DFT results

GeCSi10 [Cm] / DFT-PBEsol / crystallographic density Dx: 2.741 g/cc / mean NN distance: 2.212 angstrom / a-axis length: 19.48 angstrom / lattice parameter b: 3.720 angstrom / c lattice constant: 6.479 angstrom / ∠(a, c) of the conventional cell: 109.4 deg
SrAlGe, film, in (112̄0) orientation,, ≈11-Å-thick layer, indices in the ordered crystal's lattice basis / DFT-PBEsol / work function: 3.79 eV
Hf₃Zr₃C₂N₄ [Pm, #6] / DFT-r2SCAN / density of electronic states g(E) within roughly 0.4 eV on either side of the Fermi level: 0.259 states/eV per atom / enthalpy of mixing ΔH_mix from the P21/m end members Hf₃CN₂ and Zr₃CN₂: 5.164 meV atom⁻¹
alpha-cristobalite germania(001) slab [P4₁2₁2, #92], t_film = 7.2 Å / DFT-PBEsol / calculated Eg: 2.19 eV; vs measured: bulk GeO2 (rutile, P42/mnm): band gap 4.68 eV
AlScGaN3 [I4mm], (110) surface, 6.5 Å film / DFT-PBEsol / mean NN distance: 2.029 angstrom / slab thickness between the outermost nuclei: 4.434 angstrom / minimum nearest-neighbour distance: 1.959 angstrom
Zn₂SeS(100) slab [Pmn2₁, #31], t_film = 5.8 Å / DFT-PBE / EA: 3.14 eV
CuGaTe2 [R-3m], (11-20) surface, 6.0 Å film / rSCAN (remark: doubtful: it includes the strain energy of another functional's geometry) / E_surf: 0.45 J m-2
Ti4GaAl3 [Pmmm] / AM05 (remark: doubtful: it includes the strain energy of another functional's geometry) / E_form: -0.44 eV per atom